Simulation summary

We ran r²SCAN on GaAlAs2 (space group P-4m2) in which S replaces 1.56% of the As atoms (3.4×10²⁰ cm⁻³) (chemically ordered alloy, periodic neutral impurities, r2SCAN lattice of the undoped host) (remark: not checked against measurements) and found that its (EF − E_CBM)_SOC − (EF − E_CBM)_noSOC for the rigid-band pristine host with the same number of electrons is -0.001 eV. We ran rev-vdW-DF2 on Rh(acac)(cod) adsorbed on Rh(111) precovered with 23.5 B per nm² (1.57 nm² cell, acac: acetylacetonate, cod: 1,5-cyclooctadiene) (remark: the surface itself rearranges; an adsorbed state may be short-lived; the layer has a lower arrangement that the search missed; the search may have missed a lower arrangement of the layer) and found that its nearest surface B distance from adsorbate Rh is 2.05 angstrom, its nearest surface B distance from adsorbate C is 1.61 angstrom, its largest C-C bond length inside the adsorbate is 1.54 angstrom, its r(Rh–O) within the adsorbate is 2.29 angstrom, its r(C–O) within the adsorbate is 1.24 angstrom and its maximum Rh-C bond length within the adsorbate is 2.18 angstrom. When Y_B in boron nitride (#216) (uncharged) is calculated with HSE06 (partly with r²SCAN force constants) + T-matrix (remark: not checked against measurements; from a small supercell, whose images affect the defect strongly), the lowest phonon scattering resonance frequency (sharp or broad) from phase-shift analysis is 4.4 THz. When interstitial S in the subsurface of Si-terminated tetragonal WSi2(112) (S coverage of 1.2 atoms/nm², most favorable site at most 2.15 Å beneath the surface) is calculated with r²SCAN+rVV10 on rescaled rev-vdW-DF2 geometries (remark: the same calculation in rev-vdW-DF2 missed its lab check on pure metals; metastable, as a structure with a displaced host atom lies over 1 eV lower), the reaction energy for H2S(g) → S(absorbed) + H2(g) (negative if exothermic) is 4.40 eV and the energy relative to the adsorbed state S* is 5.74 eV.